| formula | system | method | remark | C_Q (e²qQ/h) of ¹⁷O [MHz] |
|---|---|---|---|---|
| amorphous InGaZnO₄ with a low mass density of 5.53 g cm⁻³ | O atom (bonded to 1 In, 1 Ga and 1 Zn; 3.52 Å from the defect) at interstitial H (charge +1; as a hydroxyl; nearest metals Zn at 2.5 Å, Zn at 2.5 Å, In at 2.8 Å, Zn at 3.4 Å and In at 3.5 Å) | HSE06 on r2SCAN geometries | such values missed their lab check; a learned potential made the glass | 5.99 |